* Bi$_2$OS$_2$ (Cmc2$_1$): r2SCAN (remark: signs depend on the cell's orientation) second-harmonic coefficient (d33) 57.0 pm/V, second-harmonic coefficient (d32) -18.9 pm/V, second-harmonic coefficient (d31) -10.9 pm/V
* Cu2MgSiSe2S2 (Fmm2): r2SCAN (remark: signs depend on the cell's orientation) second-harmonic coefficient (d33) 8.75 pm/V, second-harmonic coefficient (d32) 6.48 pm/V, second-harmonic coefficient (d31) -3.90 pm/V